DFT results

r2SCAN+U+rVV10 predicts that TcCuAsO₇ [P1̄] has an exfoliation energy of 20.5 meV/Å².

r2SCAN+rVV10 predicts that Cu2NS4 [C2/m] has an exfoliation energy of 8.0 meV/Å².

r2SCAN+rVV10 gives Zr₅Te₆ [P6₃/mmc] an exfoliation energy of 27.2 meV/Å² and an exfoliation energy without the dispersion term of 7.8 meV/Å².

r2SCAN+rVV10 gives Nb4S9 [R3m] an exfoliation energy of 14.5 meV/Å².

r2SCAN+rVV10 predicts that CrCuP₂Se₆ [C2] has an exfoliation energy of 17.6 meV/Å² and an exfoliation energy without the dispersion term of 3.4 meV/Å².

r2SCAN+D4 gives CdI2-type ZrTe₂ an exfoliation energy of 16.1 meV/Å².

r2SCAN+U+rVV10 predicts that Mn₂CaSi₄O₁₂ [P1̄] has an exfoliation energy of 15.8 meV/Å².

r2SCAN+U+rVV10 predicts that VF₄ [P2₁/c] has an exfoliation energy of 16.1 meV/Å².

r2SCAN+rVV10 predicts that SbSe₂ [C2/m] has an exfoliation energy of 17.8 meV/Å².

r2SCAN+rVV10 gives Mg₄C₃N₆Cl₂ [P3̄m1] an exfoliation energy of 14.6 meV/Å².

r2SCAN+rVV10 predicts that HfTe₈ [P3̄1m] has an exfoliation energy of 18.8 meV/Å² and an exfoliation energy without the dispersion term of 4.8 meV/Å².

r2SCAN+U+rVV10 gives Cr₃CoCl₁₂ [R3̄] an exfoliation energy of 13.1 meV/Å².